Calculated properties

formula & symmetry & system & functional & result \\
\hline
In2SeS & P-3m1 & - & PBE+D3(BJ) & elastic constant C13 13.22 GPa; elastic constant C33 37.43 GPa; elastic constant C44 9.38 GPa \\
1T-TiTe2 & - & neutral H(i), 27-atom host supercell & r²SCAN+D3(BJ) & density of states within about 0.4 eV of the Fermi level 0.406 states/eV per atom \\